First-principles data

bulk AlN (P63mc) in which sulfur occupies 6.25% of the nitrogen positions (impurity density 3.0×10²¹ cm⁻³), periodically doped with neutral impurities, r2SCAN cell parameters from before doping, excluding SOC by r2SCAN meta-GGA (remark: not checked against measurements; the conduction band edge is ill-defined) => minority-spin energy shift of the lowest split CBM component (doped minus undoped) -0.364 eV, spectral weight of the lowest minority-spin CBM-derived level 58 %, dopant-induced shift ΔE of the second-lowest sublevel of the minority-spin conduction-band edge 0.648 eV, spectral weight of the next-to-lowest minority-spin level formed by the splitting of the bottom of the conduction band 31 %
Ga at the coincidence interface of Cu(111) with Ti-terminated TiN(111), substituting on the most open Cu site, one solute atom per 0.66 nm², matched at 4:3 surface cells, rotated by 30°, TiN strained by -2.4% and -2.4% by r2SCAN meta-GGA (remark: not checked against measurements; an idealized interface, with no sites tried inside the TiN) => dopant or impurity segregation energy, bulk Cu substitutional site as zero (negative if trapped) -0.14 eV
the gas-phase protolysis GeH4 + PH3 → GeH3PH2 + H2 by ωB97M-V//ωB97X-D3(BJ) (remark: this method missed its lab check on activation energies) => enthalpic barrier at 298 K from infinitely separated reactants along the singlet reaction path 258.6 kJ/mol
alpha-quartz SiO2 (P3221), Ge on Si's site next to S on O's site, charge +1, spin 1/2, about C1 symmetry, nucleus: S with 1 Si at 2.18 Å and 1 Ge at 2.25 Å, part of the defect and with the most spin by r2SCAN on HSE06 geometries (remark: the isotropic part lacks core polarization) => A_iso(³³S) 53.9 MHz, anisotropic ³³S hyperfine parameter b (A∥ = a + 2b) 77.3 MHz
MoBr4* + Si* → MoBr3* + SiBr* on Si-terminated Mo3Si(110) with a Si precoverage of 17.7 per nm², simulation cell of 1.35 nm² in the surface plane by RPBE//rev-vdW-DF2 (remark: the surface itself rearranges; the barrier may be too high, as the path starts above the reactants' lowest state; the search may have missed a lower arrangement of the layer; a lower path, on which other bonds change too, may exist; the barrier may be too low, as DFT didn't follow the whole path; DFT didn't follow the whole path) => barrier height from the separately adsorbed reactants 1.36 eV
one cobalt adatom on a 1×1 commensurate platinum overlayer two atomic layers thick on Ir(111) by RPBE (remark: not checked against measurements; the added element's arrangement is assumed) => activation energy for adatom hopping along the easiest direction 0.163 eV
intermediate for Ge-Si bond breaking in wet etching of SiGe by aqueous OH⁻ (cluster model GeH2(SiH3)-SiH3), 4 further explicit waters, etchant at 1 mol/L, direct path with no adduct; at this point: with the bond broken and a new group on the center by B3LYP-D4/C-PCM => germanium–silicon separation along the bond to the leaving group 4.191 angstrom, Ge–O distance to the incoming group 1.840 angstrom, ∠(new bond, bond to LG) 50 °
Zn4SeS3 (P-43m), interstitial K, an ordered alloy, in the growth that favours it most, with chemical potentials relative to the elements of -1.4 eV for K by r2SCAN with HSE06 band edges (remark: a lower state may be missing; not checked against measurements) => ΔE_f(q = +1) with the Fermi energy at the VBM 1.75 eV, formation energy with the Fermi level at midgap 3.26 eV
reaction Hf(MeCp)2(CH3)* → Hf(MeCp)2* + CH3* on Si-terminated HfSi(210) (axes b < c < a) by harmonic transition-state theory on r2SCAN+rVV10//rev-vdW-DF2 (remark: the same calculation in rev-vdW-DF2 missed its lab check on barriers) => log10(k_1/s⁻¹), forward step, T = 200 °C 0.8, log10(k_1/s⁻¹), forward step, T = 300 °C 2.8, log10(k_1/s⁻¹), forward step, T = 400 °C 4.2, log10 of the reverse reaction rate per site in s⁻¹ at unit coverages and 300 °C 9.9
bromellite (BeO), B on the Be site adjacent to B on the Be site, charge 0, C1 symmetry, local vibrational mode: the highest of 2, mainly a stretch of O-B by PBEsol at r2SCAN's lattice (remark: its lab check passed, but had no case like this) => ω_harm 1176 1/cm
adsorbate-free Al (111) facet, Al atom (in C2H6Al; bonded to 2 C, and to Al of the surface) of the adsorbed product of the step AlMe3 → AlMe2* + Me*, θ = 0.91 nm⁻² by r2SCAN ΔSCF on r2SCAN+rVV10 geometries (remark: not checked against measurements; the product may have lower forms) => core-level Al 2p3/2 binding-energy shift (relative to Al bonded to 3 C in gaseous AlMe3, after adding the adsorbate-free surface's work function) -2.76 eV, initial-state part of the Al 2p3/2 shift (relative to Al bonded to 3 C in gaseous AlMe3, after adding the adsorbate-free surface's work function) 0.68 eV, final-state (screening) part of the Al 2p3/2 shift (relative to Al bonded to 3 C in gaseous AlMe3, after adding the adsorbate-free surface's work function) -3.44 eV
zinc-blende InP (F-43m), Ga on P's site, charge +3, spin 1/2, about Cs symmetry, nucleus: In with 4 P at 2.53 to 2.63 Å, 3.66 Å from the atom with the most spin, mean of 2 alike by r2SCAN on HSE06 geometries (remark: this charge is never the stable one; the isotropic part lacks core polarization; in a test radical the isotropic part was over 25% off the all-electron value) => ¹¹⁵In isotropic hyperfine constant 26.3 MHz, axial component of the ¹¹⁵In hyperfine tensor, (A∥ − a_iso)/2 1.61 MHz
GaAs (F-43m) at a substitutional Hg doping level of 3.4×10²⁰ cm⁻³ (Ga-site dopant fraction x = 1.56%), periodically doped with neutral impurities, r2SCAN cell parameters from before doping, excluding SOC by r2SCAN meta-GGA (remark: not checked against measurements) => E_VBM − E_F 0.133 eV, conduction band minimum relative to the Fermi level 0.976 eV
unmodified β-Mo2N(001) surface, etch step *NH2 + *NH → *N + NH3(g) (NH3 forming from NH2 and a neighbouring NH; once the site has reacted with 3 HCl), lateral cell area of 1.44 nm² by r2SCAN+rVV10 (remark: not checked against measurements; its electronic state is in doubt; r2SCAN+rVV10's magnetism here may be an artefact; the initial surface may have a lower form; the surface is metastable, as it has a lower form) => reaction energy to the adsorbed products, before desorption 0.14 eV
amorphous In-Ga-Zn oxide (In:Ga:Zn = 2:1:3), Zn atom (bonded to 4 O at 1.93 to 1.99 Å), defect-free, quenched sample 3 by LAK on r2SCAN geometries (remark: such values missed their lab check; a learned potential made the glass) => electric quadrupole interaction constant C_Q(⁶⁷Zn) 25.7 MHz
cubic Y2O3, Mn on the Y site, q = +1, S = 3/2, 6-fold coordinated Y site with a mean O–Y distance of 2.28 Å, approximate S6 symmetry by PBEsol on HSE06 geometries => total net spin on manganese atoms 2.87 electrons, total net spin on oxygen atoms 0.10 electrons, total net spin on yttrium atoms 0.03 electrons
free-standing TiO2(110) thin film (rutile, P42/mnm, 6 cation layers), 2×1 cell, bare, La–F codoped (1 La for Ti, 1 F for O) per 38 Å² cell, dopants in the outermost cation layer by r2SCAN on r2SCAN+rVV10 geometries (remark: the same calculation in r2SCAN+rVV10 missed its lab check) => segregation energy E_seg relative to the centre of the film (negative if favourable) -1.713 eV per La
the reaction Sc(MeCp)3* → Sc(MeCp)2* + (MeCp)* on Al/Sc-terminated Al3Sc(111) precovered with 2.5 CH3CH(CH2)CH3 per nm², 2.03 nm² cell by optB88-vdW//rev-vdW-DF2 (remark: the same calculation in rev-vdW-DF2 missed its lab check on clean surfaces' barriers; the barrier may be too high, as the path starts above the reactants' lowest state; only an estimate, as no saddle converged; the clean surface's value is doubtful) => transition-state energy relative to that on the clean surface, both referenced to the gas phase 0.31 eV
alpha-Al2O3 (R-3c), C on O's site, net spin 2 μB at charge 0 and 1 μB at charge -1 by r2SCAN meta-GGA (remark: this method missed its lab check) => (0/−) defect level above the top of the valence band 3.01 eV, (0/−) defect level below the bottom of the conduction band 4.14 eV
the aqueous cleavage of the Si-O bond of Si(GeH3)3-OH (a cluster model of SiGe) by water (helped by H3PO4), 3 further explicit waters, etchant at 1 mol/L, associative path by r2SCAN-D4/SMD//B3LYP-D4 (remark: this method missed its lab check; the change with temperature is unreliable) => log10 of the per-bond transition state theory rate in s⁻¹ at 80 °C in 1 M etchant -0.6, log10 of the per-bond transition state theory rate in s⁻¹ at 160 °C in 1 M etchant 0.0
SiBrCl adsorbed on Mo/Si-terminated tetragonal MoSi2(110) by RPBE//rev-vdW-DF2 (remark: the same calculation in rev-vdW-DF2 missed its lab check; some starts fell apart, so it may be short-lived) => ΔE_form (ref. HCl(g), SiH4(g), HBr(g), H2(g)) -1.95 eV
rutile GeO2 (P4_2/mnm), W on the Ge site, charge +2, defect conc. 1E20 cm-3, w/o free-carrier scattering by PBEsol (partly with r2SCAN force constants) + T-matrix and Boltzmann transport (remark: the same calculation in r2SCAN missed its lab check on dopants that give free carriers; the defect's scattering is probably a little low; rough, as a distortion around the defect is nearly unstable) => mean phonon-defect scattering rate at 1.5 THz (force-constant perturbation only) 31 ns⁻¹, mean phonon-defect scattering rate at 2 THz (force-constant perturbation only) 3.3 ns⁻¹, mean phonon-defect scattering rate at 3 THz (force-constant perturbation only) 11 ns⁻¹, mean phonon-defect scattering rate at 4 THz (force-constant perturbation only) 59 ns⁻¹, mean phonon-defect scattering rate at 6 THz (force-constant perturbation only) 61 ns⁻¹, mean phonon-defect scattering rate at 8 THz (force-constant perturbation only) 72 ns⁻¹
amorphous indium gallium zinc oxide with an atomic ratio of In:Ga:Zn = 1:3:2, O atom (bonded to 2 In and 1 Ga; 3.15 Å from the defect) at interstitial H (charge -1; as a hydroxyl; nearest metals Ga at 2.4 Å, Zn at 2.4 Å, In at 2.7 Å, Ga at 3.0 Å and Ga at 3.0 Å) by r2SCAN meta-GGA (remark: such values missed their lab check; a learned potential made the glass; metals trap two of the electrons, and in HSE06 such forms are almost never as stable as charge +1) => ¹⁷O C_Q 4.97 MHz, quadrupole asymmetry parameter η 0.35
bimolecular gas-phase exchange Si(CH2CH3)2(CH3)2 + Zn(C2H5)2 → Si(CH2CH3)3(CH3) + Zn(C2H5)(CH3) by transition-state theory with Eckart tunneling on r2SCAN-D4//ωB97X-D3(BJ) (remark: not checked against measurements) => log₁₀ of the rate coefficient in cm³ molecule⁻¹ s⁻¹ at 100 °C in the high-pressure limit -45.3, log₁₀ of the rate coefficient in cm³ molecule⁻¹ s⁻¹ at 200 °C in the high-pressure limit -39.2, log₁₀ of the rate coefficient in cm³ molecule⁻¹ s⁻¹ at 300 °C in the high-pressure limit -35.3, log₁₀ of the rate coefficient in cm³ molecule⁻¹ s⁻¹ at 400 °C in the high-pressure limit -32.5